DFT results

PBE+D3(BJ) gives AgCu2In (space group P3m1, trigonal) a mean carrier speed at the Fermi energy of 9.268 10⁵ m/s.